Simulation summary

Formula	Symmetry	Case	Functional	Result
LaInSb2	P21/m	(11-2) surface	r²SCAN+rVV10	surface energy per unit area 0.72 J m-2
Ca₄MgAl₁₀C₁₀	P3m1	-	DFT-r2SCAN	magnetic moment per atom 0.00 μB/atom
B3 BeTe	-	temperature: 300	Boltzmann equation in the hybrid HSE06	average lattice thermal conductivity at 300 K from the Boltzmann transport equation (HSE06) 87.17 W/(m·K); lowest directional lattice thermal conductivity at 300 K from the Boltzmann transport equation with HSE06 87.17 W/(m·K); κph anisotropy ratio (max/min, 300 K, HSE06-BTE) 1.00; average phonon linewidth-to-frequency ratio at 300 K from the Boltzmann transport equation with HSE06 0.18 %; relative coherence contribution to the lattice thermal conductivity at 300 K (BTE, HSE06) 0.24 %
MgZnSb4	P41	-	DFT-r2SCAN	bulk elastic modulus 39 GPa
Al₂Nb₆O₁₁	P3̄m1	-	DFT-HSE06	magnetic moment per atom 0.00 μB/atom
CuMg2Se6	P21/c	-	r²SCAN+rVV10	smallest principal plasma frequency ħω_p 1.70 eV; second-highest principal plasma energy divided by the highest 0.85; α_sol (flat surface) 73 %; visible light transmittance of a film 200 nm thick 2 %; negative of the ratio of the real to the imaginary part of the permittivity at 555 nm 0.00; reflectance at 555 nm 29 %
ScHf₂Ta₃C₆	C2/m	-	DFT-r2SCAN	mean imaginary relative permittivity ε″ due to interband transitions in the 800–2500 nm range 6.7; spectrally averaged (700–1350 nm) volume-normalised absorption of a small nanosphere in water 13.8 μm² per μm³; spectrally averaged (400–700 nm) volume-normalised absorption of a small nanosphere in water 12.1 μm² per μm³
Bi3Sb	Im-3m	-	r²SCAN+rVV10	bulk elastic modulus 56 GPa